Calculated properties

Within ωB97M-V//PBE0-D3(BJ), the gas-phase reaction AsCl3 → AsCl2 + Cl is found to have a bond dissociation enthalpy at 298 K of 305.9 kJ/mol, a Gibbs energy of reaction at 298 K and 1 bar of 265 kJ/mol, a Gibbs energy of reaction at 500 K and 1 bar of 236 kJ/mol and a Gibbs energy of reaction at 700 K and 1 bar of 208 kJ/mol.
polar o-ZrO₂ co-doped on the cation sublattice with Y (6.25%) and Ta (6.25%) ((001) film at -2% biaxial strain, one quasi-random Zr28Y2Ta2O64 cell, uniform polarization reversal with oxygen crossing the cation planes, through Pbcm) was studied in r²SCAN+rVV10, where its volume per cation site (at the transition state) equals 32.81 Å³ and its calculated band gap (at the transition state) equals 4.09 eV.
Within r²SCAN+rVV10//rev-vdW-DF2, cyclo[C(CH2CH3)CH2CH2CHCHCH] adsorbed on Ru(0001) (remark: the same calculation in rev-vdW-DF2 missed its lab check) is found to have an adsorption energy (negative if bound) of -2.98 eV and a formation energy (against CH4(g) and H2(g)) of 5.65 eV.
Within LAK, SrCd₂ [#74] (r2SCAN structure, axes a < b < c) is found to have a ballistic conductance per area (across the (001) plane) of 0.359 ×10¹⁵ S/m², a ballistic conductance per area (across the (100) plane) of 0.378 ×10¹⁵ S/m², a ballistic conductance per area (across the (010) plane) of 0.363 ×10¹⁵ S/m², a ballistic conductance per area (across the (110) plane) of 0.374 ×10¹⁵ S/m², a ballistic conductance per area (across the (101) plane) of 0.380 ×10¹⁵ S/m² and a ballistic conductance per area (across the (011) plane) of 0.367 ×10¹⁵ S/m².
Within r²SCAN+rVV10, one He atom in a-HfAl₂O₅ (at one cell's bottleneck, in a ring of 2 Al, 3 Hf and 5 O atoms, centred 1.63 Å from the nearest atom of the undisturbed glass, closest contact He to O 1.99 Å, at the transition state) (remark: a learned potential made the glass) is found to have a Bader charge of He of -0.04 e, a largest displacement of an atom of the glass of 0.43 Å and a strain energy of the glass of 0.44 eV.
the gas-phase dissociative electron attachment e⁻ + MoO2(NMe2) → MoO(NMe2)⁻ + O was studied in ωB97M-V//ωB97X-D3(BJ) (remark: not checked against measurements), where its thermochemical threshold energy at 0 K equals 5.65 eV.
A Ni atom occupying a Si lattice site (NiSi) in 4H-carborundum [#186] (in its lowest form at each charge) was studied in r2SCAN meta-GGA (remark: not checked against measurements), where its relaxation volume (charge -2, Fermi level at the valence band top) equals 4.1 Å³, its relaxation volume (charge -2, Fermi level at the conduction band bottom) equals 3.4 Å³, its slope of the formation energy with tensile biaxial strain in the (001) plane (charge -2, Fermi level at the valence band top) equals 0 meV/% and its slope of the formation energy with tensile strain under uniaxial stress along [100] (charge -2, Fermi level at the valence band top) equals 0 meV/%.
A Ga atom (bonded to 3 C, and to N of the surface) of intact adsorbed GaEt3 on amorphous Si₃N₄ (NH₂: 4.3 nm⁻², NH: 4.3 nm⁻²) (coverage 0.86 per nm²) was studied in r²SCAN ΔSCF on r²SCAN+rVV10 geometries (remark: its lab check passed, but had no case like this; one small patch, and a learned potential made the glass; the surface is metastable, as it has a lower form; its calibration, in a metal, may not carry over), where its core-level Ga 2p3/2 binding energy (from the vacuum level of the adsorbate-free surface, calibrated to one measured line) equals 1120.04 eV.
Within r²SCAN+rVV10//rev-vdW-DF2, CO₂_ad → CO_ad + O_ad on IrSi (011) (Si-terminated, axes b < a < c) (remark: not checked against measurements) is found to have a reaction energy (each species adsorbed separately) of 0.50 eV.
Within r2SCAN meta-GGA, bulk GaAs (F-43m) in which 3.7% of the arsenic sites are occupied by sulfur (impurity density 8.1×10²⁰ cm⁻³) (periodic array of neutral dopants, at the undoped r2SCAN lattice, site symmetry -43m) (remark: not checked against measurements) is found to have a mean nearest-neighbor distance of S of 2.479 Å, a displacement of S from the lattice site of 0.00 Å and a mean nearest-neighbor distance of the replaced atom in the undoped host of 2.454 Å.
[Ag(NO₃)(H₂O)₃](aq) (tetrahedral, singlet, ligand bound by 1 O; ligand, in any protonation state: nitrate) was studied in B3LYP-D4/C-PCM with 12 explicit outer waters, where its mean bond length from Ag to the ligand's O equals 2.347 Å, its mean bond length from Ag to water equals 2.440 Å, its number of hydrogen bonds donated to the outer waters equals 6 and its number of hydrogen bonds accepted from the outer waters equals 6.
interstitial H in amorphous InGaZnO4 of low density (5.24 g/cm³) (charge -1, as a hydroxyl whose O is bonded to Zn at 2.03 Å, In at 2.18 Å, with the next O 2.52 Å from H) was studied in r2SCAN meta-GGA (remark: a learned potential made the glass; this method's wavenumbers just missed their lab check), where its harmonic O-H stretch wavenumber equals 3497 cm-1, its O-H bond length equals 0.975 Å and its Bader charge of H equals 0.54 e.